Calculated properties

crystal	space group	case	lab value	method	remark	result
GaScN2	R-3m	-	-	DFT-PBEsol	-	volume 10 Å³/atom
FeNi3	Fm-3m	-	-	DFT-PBE	doubtful	density of states within about 0.2 eV of the Fermi level 0.938 states/eV per atom; spin polarisation near the Fermi level -49.26 %
SnMg2Te3	Immm	-	-	MACE-MPA-0+D3(BJ) (machine-learned potential)	-	bulk modulus 46 GPa
CdRbF3	Pm-3m	with the lattice vectors of CsCdF3	-	SCAN	-	mean electron effective mass 0.44 m_e
NbZrN2	R-3m	-	-	DFT-r2SCAN	doubtful: it includes the strain energy of another functional's geometry	energy relative to the P3m1 order -18.73 meV/atom
MoNbV2O8	Cmmm	+1.6% [001] uniaxial strain, lateral dimensions fixed	-	DFT-PBEsol	-	net magnetic moment 0.3 μB/atom
K2NiF4-type Ca2SiO4	I4/mmm	-	-	r²SCAN+rVV10	doubtful: it includes the strain energy of another functional's geometry	energy relative to the Pnma structure 117.1 meV/atom
ZnSe	P6_3mc	with the lattice vectors of ZnS	-	DFT-PBE	-	mean distance to the nearest neighbour 2.357 Å; mean distance from the Se site to its 4 nearest neighbours 2.359 Å
wurtzite MgO	-	under an applied pressure of 1.5 GPa	MgO (magnesia, Fm-3m) at ambient pressure: band gap 7.8 eV	GW (G0W0@PBE)	-	calculated smallest direct gap 5.738 eV
Ti2MgSrO6	I-42m	-	-	MACE-MPA-0 (machine-learned potential)	-	lowest optical phonon at the zone centre (negative if imaginary) -183.6 cm⁻¹
TaNbO5	Pmm2	+1% uniaxial strain along [001], other dimensions held	-	DFT-PBE	-	hole mass (harmonic mean over directions) 1.955 m_e; energy relative to the unstrained cell 1.227 meV/atom; uniaxial stress, positive in tension 3.439 GPa
ReMo2NbS8	P-6m2	-	-	DFT (LDA)	-	density of states within about 0.4 eV of the Fermi level 0.393 states/eV per atom; largest spin moment on one atom 0.000 μB